Computed values

[r2SCAN+rVV10] TiN/AlN/TiN stack in short circuit ((0001)-oriented wurtzite film, Ti-terminated (111) electrodes), 8 cation planes thick, rock-salt TiN strained to fit the film, abrupt single-domain model, with 1 N added for each outermost cation at its top interface, polarized toward the top interface, planes counted from the interface that the polarization points away from (remark: not checked against measurements): mean cation Bader charge in cation plane 1 = 2.39 e, mean cation Bader charge in cation plane 2 = 2.40 e, mean cation Bader charge in cation plane 3 = 2.40 e, mean cation Bader charge in cation plane 4 = 2.40 e, mean cation Bader charge in cation plane 5 = 2.40 e, mean cation Bader charge in cation plane 6 = 2.40 e
[r2SCAN+rVV10] wurtzite-type ZnO(0001) layer contacted on both sides by grounded IrAl(110) electrodes, 8-cation-layer film, IrAl (CsCl structure) strained to the film lattice, abrupt monodomain model, polarization pointing from the first layer to the last (remark: not checked against measurements; the electrode is strained by up to 6.5%; an electrode reconstructed): mean cation Bader charge in cation plane 1 = 1.24 e, mean cation Bader charge in cation plane 2 = 1.26 e, mean cation Bader charge in cation plane 3 = 1.27 e, mean cation Bader charge in cation plane 4 = 1.27 e, mean cation Bader charge in cation plane 5 = 1.27 e, mean cation Bader charge in cation plane 6 = 1.27 e
[r2SCAN+rVV10] a shorted capacitor of polar (Pca21) Hf0.5Zr0.5O2 (001) between Ti-ended TiN(111) electrodes, 8 cation planes thick, ordered alloy, rock-salt TiN strained to fit the film, abrupt single-domain model, polarization counted from cubic fluorite, with 1/2 O removed and 1/2 F added for each outermost cation at its top interface, polarized away from the top interface, planes counted from the interface that the polarization points away from (remark: not checked against measurements; the film became distorted at an interface): mean cation Bader charge in cation plane 1 = 2.12 e, mean cation Bader charge in cation plane 2 = 2.66 e, mean cation Bader charge in cation plane 3 = 2.67 e, mean cation Bader charge in cation plane 4 = 2.67 e, mean cation Bader charge in cation plane 5 = 2.67 e, mean cation Bader charge in cation plane 6 = 2.64 e